Simulation summary

| formula | space group | system | theory | calculated band gap Eg [eV] | observed |
|---|---|---|---|---|---|
| Cs2FeH5 | Cm | - | DFT-HSE06 | 2.34 | - |
| La2Pd3Cd14 | R-3m | - | DFT-r2SCAN | 0.00 | - |
| lutetium silver fluoride LuAgF4 | #174 | - | an optimally tuned hybrid with spin-orbit coupling | 7.13 | - |
| Na2FeIO6 | #14 | - | r²SCAN+U | 1.97 | - |
| 6H-perovskite Ba3MgSb2O9 | - | - | DFT-HSE06 | 4.82 | - |
| lithium rhenium fluoride LiReF8 | #126 | - | DFT-HSE06 | 3.25 | - |
| LiAsN2 | Pna21 | - | DFT-r2SCAN | 3.88 | - |
| MgTe | Pm-3n | - | HSEsol | 2.99 | MgTe (phase not stated): band gap 3.49 eV |
| CuAuF5 | C2/c | - | DFT-PBE | 0.13 | - |
| LiSrNb2O6F | #119 | - | DFT-HSE06 | 3.38 | - |
| sodium zinc orthosilicate | #7 | - | DFT-HSE06 | 5.11 | - |
| Tl3HgTeO5 | #2 | - | r²SCAN+rVV10 | 1.80 | - |
| ScCuSi | P4/nmm | - | DFT-PBE | 0.00 | - |
| BiSbTe3 | #160 | - | DFT-HSE06 | 0.69 | - |
| Li2AuSb | C2/c | - | HSEsol | 0.00 | - |
| CaGeSi | #186 | no spin | DFT-r2SCAN | 0.00 | - |
| lithium lanthanum telluride LiLaTe2 | #62 | - | DFT-PBE | 0.84 | - |
| Hf5Sn2Te3Se9 | #8 | - | DFT-HSE06 | 0.96 | - |
| ordered SrTe0.5S0.5 | #166 | - | DD-r²SCANH with spin-orbit coupling | 2.85 | - |
| magnesium tungsten nitride Mg3WN4 | #139 | - | DFT-HSE06 | 0.00 | - |
| Ba2IrH5 | I4mm | - | DFT-r2SCAN | 0.46 | - |
| lithium lanthanum niobium oxide LiLa2NbO6 | #14 | - | DFT-HSE06 | 5.09 | - |
| lithium manganese chromium oxide LiMn3Cr2O8 | #8 | - | r²SCAN+U | 0.28 | - |
| Li7Ga2 | P-3m1 | - | DFT-PBE | 0.00 | - |